DFT results

formula & system & theory & remark & result \\
\hline
clean (110) surface of tungsten & reaction [S]* + HfCl4 → Cl* + [S]HfCl3* at a full inhibitor layer of 1,2-ethanedithiol (bound by ethanedithiol → C2H4* + 2 S* + H2; 2.0 per nm²), 1.48 nm² supercell, gas pressure 10 Pa & transition-state theory on optB88-vdW//r2SCAN+rVV10 & not checked against measurements; with estimated vibrations & log10 of the forward rate per site in s⁻¹, ignoring the reverse reaction (250 °C) 4.1 \\
non-crystalline InGaZnO₄ with 6.9 surface OH groups per square nanometer & reaction MoO2Cl2 → MoO2Cl* + Cl* at a full inhibitor layer of (dimethylamino)trimethylsilane (bound by SiMe3(NMe2) + H* → SiC3H9* + C2H7N; 3.4 per nm²), less one molecule per cell,, 1.16 nm² supercell, gas pressure 10 Pa & transition-state theory on r2SCAN+rVV10 & not checked against measurements; one patch of a glass that a learned potential made; the slab has a lower form; with estimated vibrations & log10 of the forward rate per site in s⁻¹, ignoring the reverse reaction (400 °C) 4.2 \\
dried non-crystalline SiO₂ featuring exposed, strained Si sites and free OH groups at an areal density of 1.4 nm⁻² & reaction RuO4 → RuO4* (with its Ru=O added across a bond of the surface's Si, which opens), 1.45 nm² supercell, gas pressure 10 Pa & transition-state theory on HSE06-D3(BJ)//r2SCAN+rVV10 & r2SCAN+rVV10 missed its lab check on sticking probabilities; no saddle was found; one patch of a glass that a learned potential made; the slab has a lower form & log10 of the forward rate per site in s⁻¹, ignoring the reverse reaction (250 °C) 4.3 \\
non-crystalline Al₂O₃ with 7.2 surface OH groups per square nanometer & reaction O-H* + IiPr → O* and (IiPr·H)* (IiPr = 1,3-diisopropylimidazol-2-ylidene), 2.22 nm² supercell, gas pressure 10 Pa & transition-state theory on rev-vdW-DF2//r2SCAN+rVV10 & this method missed its lab check on sticking probabilities; no saddle was found; one patch of a glass that a learned potential made; the path is probably at a poor site; the slab has a lower form & log10 of the forward rate per site in s⁻¹, ignoring the reverse reaction (250 °C) 4.3 \\